Calculated properties

A sheet of Janus PtSSe (P3m1) (1 layer) was studied in rev-vdW-DF2, where its calculated E_g equals 1.50 eV.
CsRbNa2Be2F8 (No. 143) was studied in PBEsol+D3(BJ), where its calculated E_g equals 6.35 eV.